Computed values

K2MnV2O7 [P-421m], (201) surface by r2SCAN+rVV10 (remark: perhaps lowered by a distortion) => surface energy 0.63 J/m2
MgSiAs2(011) slab [C222] by r²SCAN => surface energy 0.71 J/m2
BiInTe2 [R-3m], (0001) surface by r2SCAN+rVV10 => surface energy 0.35 J/m2
AgGe2SbTe4 [R3m], (0001) surface by r2SCAN+rVV10 => surface energy 0.51 J/m2
NaPbP(10-12) slab [P6_3mc] by r2SCAN+rVV10 (remark: perhaps lowered by a distortion) => surface energy 0.64 J/m2
Zn2AuGaSe4 [I-42m], (110) surface by r²SCAN => surface energy 0.30 J/m2
Nb3Cu(001) slab [P4/nmm] by r²SCAN => surface energy 2.11 J/m2
Hf2Zr2CN3(01-18) slab [R-3m] by r²SCAN => surface energy 1.69 J/m2